Simulation summary

At the ωB97M-V/SMD//B3LYP-D4 level, the first intermediate in the aqueous cleavage of the Si-Ge bond of Si(GeH3)(OH)2-GeH3 (a cluster model of SiGe) by HF2⁻ with NH4⁺ (3 further explicit waters, etchant at 1 mol/L, its parts already together, associative path; at this point: adduct) shows a Wiberg bond index of the Si–Ge bond to the leaving group of 0.89, an intrinsic atomic orbital (IAO) charge on the Si center of 1.20 e, a net atomic charge of the leaving Ge from IAO population analysis of 0.13 e and a bond order (Wiberg) of the new Si–F linkage of 0.35.

According to optB88-vdW//rev-vdW-DF2, COOH on Ni(111) (remark: the same calculation in rev-vdW-DF2 missed its lab check) has a ΔE<sub>f</sub> (vs. H<sub>2</sub>O(g), CH<sub>4</sub>(g), H<sub>2</sub>(g)) of 1.35 eV.

At the HSE06 ΔSCF level, a Zn atom (bonded to 4 O at 1.97 to 2.06 Å; 2.5 Å from the defect's centre; 2.1 Å into the amorphous InGaZnO4 from the interface) at interstitial H (charge +1; 0.1 Å into the amorphous InGaZnO4 from the interface) in a stack of a-SiO<sub>2</sub>/a-InGaZnO<sub>4</sub> stack (model 2) (remark: atoms' shifts narrowly missed their lab check; one small model of the interface) shows a Zn 2p BE shift (reference: mean peak position inside the amorphous InGaZnO<sub>4</sub>, defect absent) of 1.47 eV.

According to r2SCAN+rVV10, antipolar orthorhombic (Pbca) Hf<sub>0.5</sub>Zr<sub>0.5</sub>O<sub>2</sub> doped with 6.25 cat.% Sm, charge-compensated by oxygen vacancies on 1.56% of the O sites (no applied stress, one SQS realization with cell contents Hf<sub>15</sub>Zr<sub>15</sub>Sm<sub>2</sub>O<sub>63</sub>) has a mean Sm charge state from Bader partitioning, positive for electron loss of 2.19 e, a mean Hf charge state from Bader partitioning, positive for electron loss of 2.73 e, a mean Zr charge state from Bader partitioning, positive for electron loss of 2.68 e and a mean O charge state from Bader partitioning, positive for electron loss of -1.36 e.

According to transition-state theory on ωB97M-V//r2SCAN+rVV10, the reaction Ru(C6H6)(chd·H)* + H2 → Ru(chd·H)(H2)* + C6H6 (with further changes of bonds) on methylated amorphous SiO2 (a model of SiOCH), with 2.8 Si-CH3 and 1.4 OH per nm², carrying the product of O-H* + Ru(C6H6)(chd) → O-Ru(C6H6)(chd·H)* (lateral cell area 1.45 nm², under 10 Pa of gas) (remark: not checked against measurements; a lower path may exist; one patch of a glass that a learned potential made; other bonds change too; the slab may have a lower form) has a common logarithm of the net per-site reaction rate in s⁻¹ at 150 °C, competition from other reactions ignored of -9.3, a common logarithm of the net per-site reaction rate in s⁻¹ at 250 °C, competition from other reactions ignored of -6.6, a common logarithm of the net per-site reaction rate in s⁻¹ at 350 °C, competition from other reactions ignored of -4.9 and a common logarithm of the net per-site reaction rate in s⁻¹ at 450 °C, competition from other reactions ignored of -3.6.

According to r2SCAN+rVV10, fluorine-doped penta-PdSe<sub>2</sub> monolayer, fluorine on the selenium site, free-standing (remark: such values missed their lab check) has an ε(0/-1) − E<sub>v</sub> of 1.31 eV, an E<sub>c</sub> − ε(0/-1) of 0.30 eV and a position of the 0/-1 defect transition level relative to E<sub>vac</sub> of -4.30 eV.

At the harmonic transition-state theory on optB88-vdW//rev-vdW-DF2 level, CH* ⟶ C* + H* on Mo<sub>5</sub>Si<sub>3</sub>(110) with Si termination (remark: the same calculation in rev-vdW-DF2 missed its lab check on barriers) shows a 200 °C forward rate constant, log10(k/s⁻¹) of -2.7, a 300 °C forward rate constant, log10(k/s⁻¹) of 0.1, a 400 °C forward rate constant, log10(k/s⁻¹) of 2.0 and a lg(k<sub>rev</sub>/s⁻¹) at 300 °C, site-normalised, unit coverages of 5.1.

According to r2SCAN+rVV10, wurtzite Al0.67Sc0.33N with Gd on 12.5% of the cation sites (stress-free, one quasi-random Al26Sc16Gd6N48 cell) has a mean Al charge state from Bader partitioning, positive for electron loss of 2.48 e, a mean Sc charge state from Bader partitioning, positive for electron loss of 1.88 e, a mean Gd charge state from Bader partitioning, positive for electron loss of 1.86 e and a mean N charge state from Bader partitioning, positive for electron loss of -2.21 e.

At the rev-vdW-DF2 level, cyclo[CH(SiCl<sub>2</sub>)CHCHCHCH] on Ru/Si-terminated CsCl-type RuSi(110) shows a net Bader charge of the adsorbate of -0.28 e, a work function change upon adsorption at one adsorbate per 0.97 nm² of -0.42 eV and a highest harmonic wavenumber of the adsorbate of 3110 cm-1.

According to DFT-r2SCAN, 4H-SiC (P63mc) with Ga on 2.78% of the C sites (1.3×10²¹ cm⁻³) (periodic array of neutral dopants, site beside 4 Si (hexagonal), at the undoped r2SCAN lattice, site symmetry 3m, no spin-orbit coupling) (remark: not checked against measurements; another form is close in energy, and other methods may prefer it; the valence band edge is ill-defined) has a computed mean energy of the majority-spin Ga p level in the gap (above the valence band edge) of 0.71 eV, a computed bottom of the majority-spin Ga p level in the gap (above the valence band edge) of 0.12 eV, a computed top of the majority-spin Ga p level in the gap (above the valence band edge) of 1.28 eV, an electron occupancy of the spin-up (majority) Ga p level in the gap of 98 % and a share on Ga of the majority-spin Ga p level in the gap of 30 %.

According to r2SCAN+rVV10, tetragonal (P42/nmc) HfO2 with Lu on 12.5% of the cation sites and compensating vacancies on 3.12% of the O sites (stress-free, one quasi-random Hf28Lu4O62 cell) (remark: this method missed its lab check) has an energy above the polar orthorhombic phase (Pca2_1) of 3.5 meV per formula unit.

At the DFT-r2SCAN level, the metal-to-metal interface of fcc Cu(111) with an interfacial F dose of 12 × 10¹⁴ at/cm² (sequence from the lowest layer up, close-packed rows parallel, top and bottom leads aligned) (remark: this method missed its lab check; an idealized interface) shows a smallest work of separation among the possible fracture planes of 0.87 J m⁻².